Simulation summary

Formula	Space group	Case	Functional	Remark	Result	measured
YZrCu<sub>2</sub>Al<sub>2</sub>	P-6m2	-	PET-MAD-S 1.6 (machine-learned potential)	-	mean atomic volume 18.4 A^3/atom	-
Tl<sub>4</sub>Au<sub>4</sub>Se<sub>2</sub>TeS	Imm2	-	PBEsol	-	hole effective mass (harmonic mean over directions) 0.572 m₀	-
NiCo<sub>2</sub>Sn<sub>2</sub>	P3m1	-	PET-OMat-S (machine-learned potential)	-	C44 45.29 GPa; ν (Hill average) 0.317; polycrystalline longitudinal elastic wave velocity v<sub>l</sub> 4.738 km/s; transverse sound velocity v<sub>t</sub> of the polycrystalline aggregate 2.451 km/s; θ<sub>D</sub> from the mean sound velocity 326.4 K	-
Zr<sub>2</sub>CuAl	I4/mmm	-	PBEsol	-	incompressibility 115 GPa	-
BaN2	C2/c	-	PBEsol	-	DOS near E<sub>F</sub> (about ±0.2 eV) 0.458 states/eV per atom; direction-averaged Drude plasma frequency 4.827 eV; mean ρ<sub>0</sub> × λ over crystal directions 12.57 10⁻¹⁶ Ω m²	-
MgTiF<sub>6</sub>	Fm-3m	-	r2SCAN	-	a-axis length 7.688 angstrom; ρ 2.722 g/cm^3; average nearest-neighbour interatomic distance 1.881 angstrom	-
Ba4PbO5	I4	+2% biaxial strain in the (001) plane	r2SCAN	-	min. optical phonon freq. at Γ (imag. as negative) -90.73 cm-1; direction-averaged optical dielectric constant 4.481; directionally averaged long-wavelength refractive index 2.117; optical anisotropy Δn (n<sub>e</sub> − n<sub>o</sub>) -0.042	-
Nb2IrAl3	P63/mmc	-	PBEsol	-	phonon-limited basal-plane resistivity at room temperature 56.15 μΩ·cm; phonon-induced electrical resistivity in the c direction at room temperature 27.67 μΩ·cm; electron-phonon coupling strength λ 0.369; mean free path of electrons at room temperature 5.011 nm	-
GaAlB<sub>2</sub>N<sub>4</sub>	Amm2	-0.75% biaxial strain in the (001) plane	r2SCAN	-	d<sub>max</sub> from Ga to its first coordination shell 1.886 angstrom; (001) out-of-plane strain 0.493 %	-
BiInSe<sub>2</sub>	R3m	on the lattice of YInSe2	HSE06	-	calculated direct band gap 0.577 eV	-
InGa<sub>2</sub>AlSb<sub>4</sub>	I-4	+1% uniaxial strain along [110]	r2SCAN	-	E<sub>strain</sub> 0.751 meV/atom; uniaxial stress σ (positive in tension) 0.784 GPa	-
corundum-type V<sub>2</sub>O<sub>3</sub>	-	-	TASK	-	DOS near E<sub>F</sub> (about ±0.4 eV) 0.612 states/eV per atom; DOS spin polarization near E<sub>F</sub> 100 %; largest local spin magnetic moment μ<sub>spin</sub> 2.047 μB	ordered moment = 1.2 μB (for V)
LaRu<sub>2</sub>Si<sub>2</sub>N	I4/mmm	-	LDA	-	mean atomic volume 15.5 A^3/atom	-
TaTi<sub>3</sub>Si<sub>8</sub>	C222	-	SCAN	doubtful: it includes the strain energy of another functional's geometry	enthalpy of formation -0.50 eV atom⁻¹	-
NbAl<sub>4</sub>	R-3m	-	MACE-MPA-0 (machine-learned potential)	-	min. optical phonon freq. at Γ (imag. as negative) 80.17 cm-1	-
L12 Ni<sub>3</sub>In	-	+2.4% uniaxial strain along [001]	r2SCAN	-	ρ 9.485 g/cm^3; average nearest-neighbour interatomic distance 2.593 angstrom; minimum first-shell distance around In 2.593 angstrom; d<sub>max</sub> from In to its first coordination shell 2.636 angstrom; average lateral strain -0.859 %	-
ordered Mg<sub>0.25</sub>Zn<sub>0.75</sub>Se	P-43m	-	HSE06	without LO-TO splitting	highest-frequency Γ mode without LO–TO splitting 298 cm-1	-
rock-salt TaC	Fm-3m	-	TPSS	-	DOS near E<sub>F</sub> (about ±0.4 eV) 0.313 states/eV per atom	-
VWIrNi	Pmmm	-	MS0	-	mean atomic volume 13.1 A^3/atom	-
InGa<sub>5</sub>As<sub>6</sub>	P31m	-3% uniaxial strain along [11-20]	GFN1-xTB (tight binding)	without LO-TO splitting	highest-frequency Γ mode without LO–TO splitting 251 cm-1	-
ordered ZrS<sub>1.75</sub>Te<sub>0.25</sub>	R3m	-	PET-OMat-S (machine-learned potential)	-	enthalpy of formation -1.46 eV atom⁻¹	-
KGaF<sub>4</sub>	P4/mmm	-	HSE06	-	ρ 3.327 g/cm^3; ⟨d⟩ from the K site to its 8 NNs 3.004 angstrom	-
La<sub>3</sub>MnN	P4/mmm	-	MACE-MPA-0 (machine-learned potential)	-	highest Γ-point phonon frequency of the simulation cell 280.7 cm-1	-
V<sub>2</sub>Zn<sub>2</sub>C	R-3m	-	HSE06	-	incompressibility 126 GPa	-